Calculated properties

formula	symmetry	case	functional	remark	isotropic ⁶⁹Ga hyperfine coupling a [MHz]	axial ⁶⁹Ga hyperfine coupling b (A∥ = a + 2b) [MHz]
β-Ga2O3	C2/m	Si on Ga's site next to interstitial O, charge 0, spin 1/2, on the Ga site with 4 O at a mean 1.84 Å, about C1 symmetry, nucleus: Ga with 6 O at 1.93 to 2.12 Å, 2.6 Å from the atom with the most spin	hybrid DFT (HSE06)	this charge is never the stable one; the isotropic part lacks core polarization	-21.3	-0.50
GaN (gallium nitride)	-	Ga monovacancy adjacent to a H interstitial (V(Ga)–H(i)), charge -1, spin 1/2, about C1 symmetry, nucleus: Ga with 4 N at 1.92 to 1.95 Å, 1.94 Å from the atom with the most spin	PBEsol on HSE06 geometries	the isotropic part lacks core polarization	-72.5	3.11
GaAs (gallium arsenide)	-	substitutional Cl on the As site (Cl(As)), charge +1, spin 1/2, about C3v symmetry, nucleus: Ga with 4 As at 2.45 Å, 4.0 Å from the atom with the most spin, mean of 3 alike	hybrid DFT (HSE06)	this charge is never the stable one; the isotropic part lacks core polarization	167	5.55
zinc-blende GaP	F-43m	vacancy of Ga next to a vacancy of P, charge +1, spin 1/2, about Cs symmetry, nucleus: Ga with 4 P at 2.35 to 2.38 Å, 2.35 Å from the atom with the most spin	DD-PBE0 on HSE06 geometries	the isotropic part lacks core polarization	-43.4	-1.56
InGaZnO4 (indium gallium zinc oxide)	P2/m	substitutional W on the In site adjacent to an In monovacancy (W(In)–V(In)), Ga and Zn ordered in rows, charge +2, spin 1, on the In site with 6 O at a mean 2.19 Å and the In site with 6 O at a mean 2.19 Å, about C2 symmetry, nucleus: Ga with 5 O at 1.87 to 2.21 Å, 3.83 Å from the atom with the most spin, mean of 2 alike	r2SCAN on HSE06 geometries	the isotropic part lacks core polarization; in a test radical the isotropic part was over 25% off the all-electron value	-6.37	0.15